Calculated properties

Compound, Space group, System, Functional, Remark, Result, observed
dipraseodymium trioxide (Pr2O3), P-3m1, "(0001) surface, 5.9 Å thin film", r²SCAN, -, EA 3.26 eV, Pr2O3 (phase not stated): electron affinity 2.5 eV
Mn-Fe-Co compound MnFe2Co2, C2/m, -, MEAM (force field), doubtful: it relaxed to a cell whose proportions differ from the given one's by over 8%, lowest zone-center optical phonon frequency (negative if imaginary) 178.9 cm⁻¹, -